Calculated properties

Compound & Symmetry & System & Theory & μ$_{n}$ (photodiode) [cm²/Vs] & Photodiode hole mobility μ$_{h}$ [cm²/Vs] \\
\hline
ScSbTe$_{3}$ & R3m, no. 160 & - & AMSET (on HSE06's bands) & 91.2 & 124.9 \\
Ba$_{6}$BiP$_{3}$ & Pmn2$_{1}$, no. 31 & wavelength: 355, thickness: 2000, diameter: 50, bias: 3, gap: HSE06, bands: semilocal & AMSET (on r2SCAN's bands) & 45.3 & 0.5 \\